Simulation summary

[PBEsol] Mn6CN2 (P-31m) (remark: without LO-TO splitting): highest zone-center phonon = 665 cm-1
[LDA] BaRu2O8 (C2/m), (110) surface, 14.1 Å film: density of states within about 0.2 eV of the Fermi level = 0.860 states/eV per atom, spin polarisation near the Fermi level = 49.93 %, largest spin moment on one atom = 0.496 μB
[PET-OMat-S (machine-learned potential)] Fe2Pd3Ni (C2/m), (100) surface, 7.9 Å film: surface energy = 1.80 J/m2
[PET-OMat-S (machine-learned potential)] Co2PtNi2 (I4/mmm, tetragonal), (110) surface, film 5.5 angstroms in thickness: surface energy = 2.27 J/m2